Simulation summary

[r2SCAN] SrLaTa2O3N3 (P1, triclinic): spontaneous polarisation = 47.9 μC/cm², switching barrier upper bound = 8.2 meV/atom, polar well depth upper bound = 8.2 meV/atom, ideal switching field upper bound = 3.2 MV/cm, non-polar reference's energy above the crystal = 8.2 meV/atom
[r2SCAN] Hf4AlC3 (P63/mmc): rms displacement at 298 K (Hf, c) = 0.051 Å, rms displacement at 298 K (Hf, perpendicular to c) = 0.049 Å, rms displacement at 298 K (Al, c) = 0.061 Å, rms displacement at 298 K (Al, perpendicular to c) = 0.121 Å, rms displacement at 298 K (C, c) = 0.063 Å, rms displacement at 298 K (C, perpendicular to c) = 0.058 Å